{"compound": "amorphous SiO2 with 4.1 OH per nm²", "system": "surface O atom (bonded to Si, and to C of the adsorbate; 2.1 Å below the adsorbate-free surface's top heavy atom) beside reacted acetone (inserted into a surface Si-O bond), coverage 0.69 per nm²", "method": "r²SCAN+rVV10", "remark": "one small patch, and a learned potential made the glass; the surface is metastable, as it has a lower form; other products may be lower", "r(O-Si) [angstrom]": 1.62, "interatomic distance of the O-C bond (substrate to adsorbate) [angstrom]": 1.42}